Calculated properties

Mg2AgGaTe3Se (Cm), Cm order with 50% unlike pairs by PET-OMat-S (machine-learned potential) => formation enthalpy -0.6 eV/atom
B4P3As (I-42m) by PET-OMat-S (machine-learned potential) => bulk modulus 142 GPa